V2Pt3 [I4/mmm] | PET-OMat-S (machine-learned potential) (remark: without LO-TO splitting) | highest zone-center phonon: 285 cm-1
YScIn2N4 [No. 10] | PET-OMAD-S (machine-learned potential) | lowest optical phonon at the zone centre (negative if imaginary): 113.8 cm⁻¹ | mean lattice thermal conductivity at 300 K: 7.207 W/(m K) | mean lattice thermal conductivity at 300 K with a single isotope of each element: 7.210 W/(m K)
Ca4As2BrI [R-3m] | r2SCAN | calculated smallest direct gap: 2.169 eV
Al2B3N5 [No. 160], -2.25% biaxial strain in the (0001) plane | HSE06 | calculated smallest direct gap: 4.836 eV
Cu2CdSnSe3Te [No. 8], -1% biaxial strain in the (010) plane | PET-OMAD-S+D3(BJ) (machine-learned potential) | volume: 24.1 Å³/atom
CaAu5 [No. 216] | r2SCAN | volume: 19.7 Å³/atom
CsRb3Na4Se2Te2 [No. 107] | PET-MAD-S 1.6 (machine-learned potential) | formation energy: -1.27 eV/atom
Au3AgZn4 [R-3m], +1.12% shear strain between [0001] and [11-20] | r2SCAN | lowest optical phonon at the zone centre (negative if imaginary): 38.13 cm⁻¹